Simulation summary

With DFT-r2SCAN, we obtain for Ta on Si's site at the perfect screw dislocation in SiC (F-43m) (Burgers vector 1/2⟨110⟩, line along ⟨110⟩, core structure: glide set, reconstructed with a double period, one defect per 12.3 Å of line) (remark: not checked against measurements) a charge transition level ε(+1/0) at the dislocation core, relative to the bulk VBM of 1.59 eV.